Simulation summary

| Formula | Symmetry | System | Functional | Remark | Result | lab value |
|---|---|---|---|---|---|---|
| titanium(IV) selenide | - | nanosheet, in-plane εxx = εyy = +3% | vdW-DF-cx | - | calculated Eg 0.00 eV | - |
| zinc-blende InP | F-43m | -1% biaxial strain in the (001) plane | GW (G0W0@PBEsol) | - | calculated lowest direct bandgap 1.199 eV | unstrained InP (F-43m): band gap = 1.34 eV (298 K) |
| InN₂Sc | Pna2₁ | uniaxial [100] strain of +2.4% | DFT (PBE) | - | calculated lowest direct bandgap 2.165 eV | - |
| Ag₃Co₃CrO₈ | R3̄m | - | PBE+U | - | largest atomic spin magnetic moment 2.110 μ_B | - |
| Mo₃NbS₈ | Imm2 | uniaxial [100] strain of -2.4% | GFN1-xTB (tight binding) | - | atomic volume 17.0 Å3/atom | - |
| α-gallium mononitride | - | +1.5% uniaxial deformation along [112̄0], cell otherwise fixed | Tersoff (force field) | - | E_strained − E_unstrained 2.712 meV atom⁻¹; uniaxial stress (tension positive) 5.082 GPa | - |
| B₂NSb | P3m1 | - | PET-OMat-S (machine-learned potential) | without LO-TO splitting | highest-frequency Γ mode without LO–TO splitting 871 cm-1 | - |
| NbSi₄Ti | P2₁/m | - | DFT-LDA | - | calculated Eg 0.00 eV | - |
| InAl7N8 | Pm | - | DFT (PBE) | - | avg. NN distance at the In site (4 neighbors) 2.108 Å | - |
| PtS₄Sn | Imma | sheared by +1.5% between the [100] and [010] axes | PET-OMAD-S (machine-learned potential) | - | E_strained − E_unstrained 0.321 meV atom⁻¹; σ_shear 0.313 GPa | - |
| KCuH2O2 | C2 | - | DFT (PBEsol) | doubtful | cell length b 6.030 Å; shortest H–X distance (X in the first shell) 0.994 Å; longest center-to-vertex distance in the H coordination polyhedron 0.994 Å | - |
| NbO₄Ti | I4̄m2 | using the NbWO₄ cell parameters | DFT (PBE) | - | ⟨dNN⟩ 2.001 Å; avg. NN distance at the Ti site (6 neighbors) 2.003 Å | - |
| C₂MoSi | P4̄m2 | +3% biaxial strain parallel to (001), zero out-of-plane strain | DFT (PBEsol) | - | electronic DOS in a window of about ±0.2 eV centered on the Fermi energy 0.668 states/eV per atom; avg. Fermi velocity vF 3.924 10⁵ m/s; E_strained − E_unstrained 26.73 meV atom⁻¹; half-trace of the in-plane stress tensor (compression negative) 11.86 GPa | - |
| Al₂MgO₆Zr | P4/mmm | - | DFT (PBE) | - | calculated lowest direct bandgap 2.671 eV | - |
| nickelous sulfate | Cmcm | - | PBE+U | - | calculated k-mesh bandgap (can be wider than the actual bandgap, values under 0.1 eV given as 0) 3.99 eV | - |
| Hf₂PbSi | Pmn2₁ | - | PET-OMat-S (machine-learned potential) | - | atomic volume 21.1 Å3/atom | - |
| GeO₈SiZn₄ | P3m1 | - | DFT (PBEsol) | - | crystallographic density Dx 5.316 g/cm^3; ⟨dNN⟩ 1.817 Å; lattice parameter along the a axis 5.986 Å; lattice constant c 4.935 Å; avg. NN distance at the Zn site (6 neighbors) 2.135 Å | - |
| HLuS | P4/nmm | - | LDA (VWN) | doubtful: the gap is so narrow that the bands may be inverted | electron effective mass m* 0.35 m0 | - |
| cubic strontium zirconium trioxide | Pm3̄m | at p = 1.5 GPa | DFT (PBEsol) | without LO-TO splitting | highest-frequency Γ mode without LO–TO splitting 583 cm-1 | - |
| chromous fluoride | P2₁/c | +2.4% biaxial strain parallel to (100), zero out-of-plane strain | PBE+D3(BJ) | - | net spin moment 1.33 μB per atom | - |
| AlO₈VZn₄ | P2/m | uniaxial [001] strain of +2.4% | DFT (PBE) | - | calculated lowest direct bandgap 0.638 eV | - |
| Au₃F₆Li₂ | C2/m | - | DFT (PBE) | - | E_f -1.32 eV/atom | - |
| SSb₄Se | P3̄m1 | - | r²SCAN+rVV10 | doubtful: it includes the strain energy of another functional's geometry | E_f -0.10 eV/atom | - |
| As₂Ga₂InN | P3m1 | - | DFT (PBE) | - | E_f 0.02 eV/atom | - |